When H adatom on Ir(211) already carrying 9.1 NH species/nm² (1.09 nm² cell) is calculated with rev-vdW-DF2 (remark: the layer rearranges into a higher form than its reference, and a lower one may exist), the shortest bond from adsorbate H to surface Ir is 1.77 Å.